When Zn2ScSn (P4/mmm) is calculated with SOGGA, the formation energy is -0.44 eV per atom.